Computed values

A complex of Ca on the Al site and Zr on the Al site in wurtzite AlN (space group P63mc) (charge -1, spin 1/2, about Cs symmetry, nucleus: N with 3 Al at 1.88 Å and 1 Zr at 2.15 Å, 2.15 Å from the atom with the most spin) was studied in r2SCAN on HSE06 geometries (remark: in a test radical the isotropic part was over 25% off the all-electron value), where its ¹⁴N isotropic hyperfine coupling constant equals 0.95 MHz and its ¹⁴N anisotropic hyperfine constant b (A∥ = a + 2b) equals 1.75 MHz.